[r2SCAN with HSE06 band edges] CaZn2As2 (P-3m1), Co_Zn: number of unpaired electrons in the 0 charge state = 3, number of unpaired electrons in the -1 charge state = 2